the surface reaction MoOCl3_ads → MoCl3_ads + O_ads on single-crystal Mo(321) was studied in rev-vdW-DF2 (remark: it probably has a faster way to split; a reactant or product has no intact minimum; further bonds break past the saddle), where its Mo–O distance in the transition state, breaking bond equals 2.69 Å, its magnitude of the imaginary vibrational wavenumber at the saddle point, slab kept rigid equals 156 1/cm, its Bader charge on the adsorbate in the transition state (net) equals -2.14 e and its ZPE correction to Ea,fwd equals -0.03 eV.

Within rev-vdW-DF2, the surface step Mo(OH)* + H* → Mo* + H2O* over Si-terminated MoSi2(112) (tetragonal phase) (remark: the saddle is only one stage's, and another may be higher; DFT didn't follow the whole path) is found to have a Mo–O distance in the transition state, breaking bond of 2.11 Å, a TS O···H distance (bond formation) of 1.35 Å, a magnitude of the imaginary vibrational wavenumber at the saddle point, slab kept rigid of 1287 1/cm, a Bader charge on the adsorbate in the transition state (net) of 0.04 e and a ZPE correction to Ea,fwd of -0.05 eV.

MoO(OH)Cl2* → Mo(OH)Cl2* + O* on the Mo/N-terminated β-Mo2N(001) surface was studied in rev-vdW-DF2 (remark: the program warned about an electronic state), where its Mo–O distance in the transition state, breaking bond equals 3.63 Å, its magnitude of the imaginary vibrational wavenumber at the saddle point, slab kept rigid equals 84 1/cm, its Bader charge on the adsorbate in the transition state (net) equals -1.52 e and its ZPE correction to Ea,fwd equals -0.04 eV.